Calculated properties

Formula  Space group  Theory  Calculated band gap [eV]
Hf2Al  Cmcm, #63  hybrid DFT (HSE06)  0.00